Computed values

Nb3Ti3Sb2 [R32] / DFT (r2SCAN) / permittivity at 633 nm (ε1) 1.6 / permittivity at 633 nm (ε2) 26
Zn2Ca2SrSi2 [R-3m] / r2SCAN+rVV10 / permittivity at 633 nm (ε1) 9.8 / permittivity at 633 nm (ε2) 12